DFT results

Task: estimate the rev-vdW-DF2 result for Ta(NH2)Cl2 adsorbed on N-terminated ε-TaN(10-11).
Answer: longest N-H bond length within the adsorbate 1.03 Å

Q: What does rev-vdW-DF2 give for Ti(NH3)I3 adsorbed on N/Ti-terminated TiN(100)?
A: The longest N-H bond length within the adsorbate is 1.04 Å.